DFT results

Task: estimate the LDA result for Zr5Li in P4/mmm.
Answer: electronic density of states near the Fermi level (within about 0.2 eV) 1.182 states/eV per atom

Task: estimate the PET-MAD-S 1.6 (machine-learned potential) result for Zn3STe2 in Imm2.
Answer: average volume per atom 25.2 Å^3/atom

Task: estimate the MS1 result for YTaB4 in P6/mmm.
Answer: average volume per atom 10.3 Å^3/atom

Task: estimate the OFR2 result for B2 VRu in Pm-3m.
Answer: calculated electronic band gap 0.00 eV
In the lab, VRu (Pm-3m) shows a band gap of 0 eV (CsCl type, a metal, no gap).

Task: estimate the PBEsol result for W2IrCo in I4/mmm.
Answer: E_f -0.14 eV/atom

Q: What does PBEsol give for WMo in R3?
A: The calculated electronic band gap is 0.00 eV.

Q: What does vdW-DF3-opt2 give for BeAgAuGeO4 in I-4 (remark: doubtful: the cell and its end members may not have kept one structure)?
A: The excess enthalpy over a mechanical mixture of I-4 BeAg2GeO4 and I-4 BeAu2GeO4 is -3.19 meV per atom.

Q: What does r2SCAN give for GePb5C2 in R3m?
A: The ρ is 9.199 g/cm3, the average nearest-neighbor distance is 2.494 Å, the unit-cell parameter a is 3.721 Å, the c is 51.17 Å and the first-shell ⟨d⟩ at the Pb site is 2.934 Å.

Task: estimate the PBEsol result for Cd2MgCaSe4 in P2/m (remark: doubtful).
Answer: εs 26.9

Q: What does PET-MAD-S 1.6 (machine-learned potential) give for Y2InSe in R-3m?
A: The bulk modulus B0 is 64 GPa.

Q: What does r2SCAN give for Ba3Sr2CaF6 in C2/m?
A: The E_f is -3.11 eV/atom.

Task: estimate the MS2 result for Ni2Al3 in P63/mmc.
Answer: electronic density of states near the Fermi level (within about 0.2 eV) 0.450 states/eV per atom